DFT results

formula, space group, system, theory, remark, result
SnSiO3, Cmcm, -, rev-vdW-DF2, doubtful: the gap is so narrow that the bands may be inverted, me* 0.23 mₑ
LiSrBO3, P21/c, "Ge_B defect, substituted fraction x = 1/4", MGGAC, -, total magnetic moment per cell 1.002 μB; maximum site-projected spin moment 0.281 μB
Ga2SSeTe, Cc, -, r²SCAN, -, hole effective mass (harmonic mean over directions) 0.581 mₑ
Rb2OsO2F4, C2/m, -, LDA, doubtful: it includes the strain energy of another functional's geometry, formation energy from the elements -2.24 eV per atom
Rh3Ga, Pm-3m, -, HSE12s, -, density of states N(E) averaged over approximately EF ± 0.2 eV 0.597 states/eV per atom; average vF 5.074 10⁵ m/s
LaTaSi3 (11-20) surface, P63/mmc, 6.2 Å slab, r²SCAN+SOC, -, WF 4.54 eV
Au2AgInSb (11-20) surface, P3m1, 6.4 Å slab, r²SCAN, -, mean nearest-neighbour distance 2.755 Å; distance between the top and bottom atomic planes of the slab 5.283 Å; shortest interatomic distance d_min 2.679 Å
KO3Br, R3m, "(11-20) surface, 11.9 Å film", MS2, -, calculated energy gap 4.41 eV
Sn3GeS3Se5, P3m1, "neutral V_Se defect (site 3 of 5), 48-atom cell, μi = μi(pure element)", r²SCAN, doubtful: it includes the strain energy of another functional's geometry, energy of formation 1.48 eV
InGa3Al2N6, P31m, -, PBEsol, -, me* 0.20 mₑ
La3RhAl3Sn2, P-62m, -, r²SCAN+SOC, doubtful: it includes the strain energy of another functional's geometry, formation energy from the elements -0.79 eV per atom
Ti2HfIr2CoGa2, P-4m2, -, PBEsol, -, calculated energy gap 0.00 eV
Mo3VSe3Te5, P3m1, "neutral V-on-Mo antisite (site 2 of 3), 36-atom cell", TASK, -, density of states N(E) averaged over approximately EF ± 0.4 eV 0.301 states/eV per atom; spin polarization near the Fermi level 4.32 %; total magnetic moment per cell 3.602 μB; maximum site-projected spin moment 1.667 μB
CaMg5Y4, P4/mmm, -, r²SCAN, -, mean atomic volume 28.4 Å³ per atom
Ba3P2O8, R-3m, "Sc_Ba defect (6-fold site), 16.7% Sc-doped", PBE0-1/3, -, total magnetic moment per cell 1 μB
BaZnSe2, Pnma, -, vdW-DF3-opt1, doubtful: it includes the strain energy of another functional's geometry, formation energy from the elements -1.34 eV per atom
LaFeAl4 (001) surface, Pmma, 6.9 Å slab, r²SCAN+SOC, -, density of states N(E) averaged over approximately EF ± 0.2 eV 0.517 states/eV per atom; maximum site-projected spin moment 1.991 μB; largest orbital moment magnitude on any atom 0.049 μB
Co6AgCu, C2/m, "neutral V_Ag defect, 32-site supercell", PBEsol, -, density of states N(E) averaged over approximately EF ± 0.4 eV 1.190 states/eV per atom; spin polarization near the Fermi level -72.23 %; total magnetic moment per cell 40.86 μB; maximum site-projected spin moment 1.784 μB
Sn5Ge10Si, P3m1, "neutral V_Ge defect (site 8 of 10), 48-atom cell, μi = μi(pure element)", PBEsol, -, energy of formation 1.15 eV
PdAg5, Cmmm, "(100) surface, 6.1 Å film", vdW-DF2, doubtful: it includes the strain energy of another functional's geometry, surface formation energy 0.66 J/m2
CaPdPtGe2 (100) surface, I-4m2, 6.4 Å slab, PBEsol, -, calculated energy gap 0.00 eV
Si5Ge2CSn2, Cm, -, r²SCAN, -, formation energy from the elements 0.18 eV per atom
Pt3CdO6, Cmmm, "Ag substituting for Cd, 1 in 4", PBEsol, -, calculated largest gap near EF 0.280 eV; calculated HOMO-LUMO gap 0.000 eV
Ag2PdSn, P-6m2, "(11-20) surface, 7.5 Å film", r²SCAN+SOC, doubtful: it includes the strain energy of another functional's geometry, surface formation energy 0.63 J/m2
NbInS2, P-6m2, -, optB86b-vdW, -, density of states N(E) averaged over approximately EF ± 0.2 eV 0.359 states/eV per atom; average vF 4.307 10⁵ m/s
SrYAgSe3, P21/m, -, PBEsol, -, cell length a 8.306 Å; lattice constant b 4.111 Å; c-axis length 9.179 Å; mass density 5.700 g/cm3; mean nearest-neighbour distance 2.778 Å; conventional-cell β 104.3 deg
Ti4Cr2C3N3, P3m1, -, HSE06, -, maximum site-projected spin moment 2.460 μB
Y4Ru4Ga, C2/m, -, mBEEF, -, density of states N(E) averaged over approximately EF ± 0.4 eV 0.760 states/eV per atom
AuBiO2, -, "slab cut parallel to the (001) plane, about 12 Å thick, orientation given in the ordered crystal's axes, with antimony in place of the outermost bismuth", PBEsol+D3(BJ), -, ionization potential 5.12 eV
ZrTiB4 (11-20) surface, P6/mmm, 7.7 Å slab, SevenNet-l3i5 (machine-learned potential), -, surface formation energy 2.71 J/m2
HfPdCu (110) surface, I4mm, 14.3 Å slab, BEEF-vdW, doubtful: it includes the strain energy of another functional's geometry, surface formation energy 1.62 J/m2
Ta4Ru5Zn, P4/mmm, -, HSE06, -, calculated energy gap 0.00 eV